{"formula": "gas-phase reaction SiCl3(NHEt) → SiHCl3 + HN=CHMe", "xc": "ωB97M(2)//PBE0-D3(BJ)", "remark": "not checked against measurements", "activation enthalpy at 298 K (one step) [kJ/mol]": 303.2}
{"formula": "InGaZnO4", "sg": "P2/m", "case": "N on O's site next to a vacancy of O, Ga and Zn ordered in rows, charge 0, spin 1/2, on the O site with 2 Ga and 2 Zn at a mean 1.99 Å and the O site with 2 Ga and 2 Zn at a mean 2.03 Å, about C1 symmetry, nucleus: O with 2 Ga at 1.88 to 2.07 Å and 2 Zn at 2.02 to 2.04 Å, 2.07 Å from the atom with the most spin", "xc": "PBEsol on HSE06 geometries", "remark": "this charge is never the stable one", "isotropic ¹⁷O hyperfine coupling a [MHz]": -54.9, "axial ¹⁷O hyperfine coupling b (A∥ = a + 2b) [MHz]": -7.42, "quadrupole coupling eQVzz/h of ¹⁷O [MHz]": 1.91, "net spin on the atom (in its Voronoi cell) [electrons]": 0.057}
{"formula": "CH2C(O)O on Mo(111)", "xc": "RPBE//rev-vdW-DF2", "remark": "the same calculation in rev-vdW-DF2 missed its lab check", "formation energy (against CH4(g), H2O(g) and H2(g)) [eV]": 1.43}
{"formula": "c-Si", "case": "Er substitutional (ErSi), +1 charge state, Er displaced from the lattice site on relaxation, without phonon–carrier scattering", "xc": "r²SCAN + T-matrix and Boltzmann transport", "remark": "this method missed its lab check on dopants that give free carriers; rough, as its electronic state depends on the k-points; sensitive to a small gap between the defect's levels", "lattice thermal conductivity at 300 K (1e17 defects/cm³) [W/(m K)]": 162, "lattice thermal conductivity at 300 K (1e18 defects/cm³) [W/(m K)]": 149, "lattice thermal conductivity at 300 K (1e19 defects/cm³) [W/(m K)]": 109, "lattice thermal conductivity at 300 K (1e20 defects/cm³) [W/(m K)]": 44.4}
{"formula": "tetragonal WSi2(112) slab with Si termination and a CH3O adsorbate layer", "case": "slab cell with a surface area of 1.24 nm²", "xc": "optB88-vdW//rev-vdW-DF2", "remark": "not checked against measurements; the surface itself rearranges", "mean formation energy per adsorbate (5.6 per nm², against CH4(g), H2O(g) and H2(g)) [eV]": -0.38, "mean formation energy per adsorbate (6.4 per nm², against CH4(g), H2O(g) and H2(g)) [eV]": -0.33, "mean formation energy per adsorbate (7.2 per nm², against CH4(g), H2O(g) and H2(g)) [eV]": -0.24, "mean formation energy per adsorbate (8.0 per nm², against CH4(g), H2O(g) and H2(g)) [eV]": -0.19, "mean formation energy per adsorbate (9.6 per nm², against CH4(g), H2O(g) and H2(g)) [eV]": 0.03}
{"formula": "α-quartz SiO2", "sg": "P3221", "case": "As on Si's site next to B on Si's site, charge +1, spin 1/2, about C1 symmetry, nucleus: O with 1 B at 1.49 Å and 1 Si at 1.70 Å, with the most spin", "xc": "HSE06", "remark": "HSE06, which gave the structure, may spread the hole too far", "principal ¹⁷O hyperfine value (smallest in size) [MHz]": 43.4, "principal ¹⁷O hyperfine value (middle in size) [MHz]": 43.5, "principal ¹⁷O hyperfine value (largest in size) [MHz]": -230, "core-polarization part of the isotropic ¹⁷O hyperfine coupling [MHz]": 76.4}
{"formula": "gaseous Hf(NMe2)3(OMe)", "case": "name: tris(dimethylamido)(methoxo)hafnium", "xc": "binary-encounter-Bethe (BEB) theory on Hartree-Fock orbitals with an ωB97M-V threshold", "remark": "not checked against measurements; Hartree-Fock's electronic state may differ from DFT's", "total electron-impact ionization cross section at 8 eV [Å²]": 0.0479, "total electron-impact ionization cross section at 10 eV [Å²]": 0.708, "total electron-impact ionization cross section at 12 eV [Å²]": 1.74, "total electron-impact ionization cross section at 15 eV [Å²]": 4.30, "total electron-impact ionization cross section at 20 eV [Å²]": 10.7, "total electron-impact ionization cross section at 30 eV [Å²]": 20.7}
{"formula": "reaction acac* → CH3C(CH)O* + CH3CO* on Ni/Si-terminated NiSi(111)", "case": "acac: acetylacetonate", "xc": "RPBE//rev-vdW-DF2", "remark": "the barrier may be too low, as DFT didn't follow the whole path", "activation barrier from the adsorbed reactant [eV]": 0.60}
{"formula": "amorphous Si3N4 with 4.3 NH2 and 4.3 NH per nm²", "case": "reaction N-H* + BCl3 → N-BCl2* + HCl, 1.16 nm² cell", "xc": "HSE06-D3(BJ)//r²SCAN+rVV10", "remark": "not checked against measurements; its edge-sharing tetrahedra may be unusually reactive; one patch of a glass that a learned potential made; the adsorbed by-product has given its proton to another atom; the slab has a lower form", "reaction energy (from the separated reactants to the adsorbed products) [eV]": -1.58, "desorption energy of the gaseous product [eV]": 0.91}
{"formula": "bare W(110)", "case": "reaction Mo(NMe2)4 → Mo(NMe2)3* + NMe2* (Mo(NMe2)4 = tetrakis(dimethylamido)molybdenum) at a full inhibitor layer of bis(dimethylamino)dimethylsilane (bound by SiMe2(NMe2)2 → SiC4H12N* + C2H6N*; 1.3 per nm²), 1.48 nm² cell, gas at 10 Pa", "xc": "transition-state theory on rev-vdW-DF2//r²SCAN+rVV10", "remark": "not checked against measurements; a product has no bond to the surface, and might desorb; the inhibitors move aside, over an unknown barrier; the product can fall back, so it assumes a further step that takes 1 s; with estimated vibrations", "log10 of the net rate per site in s⁻¹, ignoring competing reactions (150 °C)": -30.0, "log10 of the net rate per site in s⁻¹, ignoring competing reactions (250 °C)": -27.4, "log10 of the net rate per site in s⁻¹, ignoring competing reactions (350 °C)": -25.9}
{"formula": "fluorinated monoclinic HfO2(-111), with 18.3 F per nm²", "case": "O atom (bonded to Mo) of intact adsorbed MoO2Cl2, coverage 0.76 per nm²", "xc": "r²SCAN ΔSCF on r²SCAN+rVV10 geometries", "remark": "not checked against measurements; the surface is metastable, as it has a lower form; a bond of the surface opens", "core-level O 1s binding-energy shift (relative to O bonded to Mo in gaseous MoO2Cl2) [eV]": 0.17, "initial-state part of the O 1s shift (relative to O bonded to Mo in gaseous MoO2Cl2) [eV]": 1.38, "final-state (screening) part of the O 1s shift (relative to O bonded to Mo in gaseous MoO2Cl2) [eV]": -1.21}
{"formula": "amorphous InGaZnO_x (In/Ga/Zn molar ratio 5/1/6)", "case": "Zn atom (with a share of the trapped electrons; neighbours O at 1.94, 1.96 and 2.03 Å; nearest metal In at 2.64 Å; 2.23 Å from the defect) at an O vacancy (charge 0; the missing O was bonded to 2 In and 2 Zn; nearest metals In at 1.4 Å, Zn at 2.2 Å, Zn at 2.6 Å, Zn at 2.6 Å and In at 2.7 Å)", "xc": "r2SCAN", "remark": "such values missed their lab check; a learned potential made the glass", "quadrupole coupling C_Q of ⁶⁷Zn [MHz]": -17.4, "field-gradient asymmetry η": 0.58}